1. Hf2PtNiSi4 (hafnium platinum nickel silicide) (No. 6), -0.75% biaxial strain in the (001) plane: r²SCAN longest distance from Hf to its first shell of neighbours 3.638 Å, strain normal to the (001) plane 0.947 %
2. HfZr2TiTe8 (hafnium zirconium titanium telluride) (No. 10), at 2 GPa: r2SCAN+D3(BJ) longest distance from Hf to its first shell of neighbours 2.846 Å, change in volume -5.803 %
3. Zr2Hf2S7Se (No. 8), at 4 GPa: HSE longest distance from Hf to its first shell of neighbours 2.647 Å, change in volume -7.376 %
4. HfWO5 (hafnium tungsten oxide) (No. 6), -1% biaxial strain in the (001) plane: r²SCAN longest distance from Hf to its first shell of neighbours 2.209 Å, strain normal to the (001) plane 0.641 %
5. HfZrGa2 intermetallic (No. 5), -1.5% biaxial strain in the (100) plane: r²SCAN longest distance from Hf to its first shell of neighbours 2.984 Å, strain normal to the (100) plane 0.749 %
6. C49 HfGe2, -1% uniaxial strain along [001]: r²SCAN longest distance from Hf to its first shell of neighbours 3.136 Å, mean transverse strain 0.297 %
7. HfV2Ta6C6 (hafnium vanadium tantalum carbide) (No. 71), -1.2% biaxial strain in the (010) plane: r²SCAN longest distance from Hf to its first shell of neighbours 2.203 Å, strain normal to the (010) plane 1.049 %
8. HfZrNi2Au (Cmmm), +2% biaxial strain in the (001) plane: r²SCAN longest distance from Hf to its first shell of neighbours 2.661 Å, strain normal to the (001) plane -2.234 %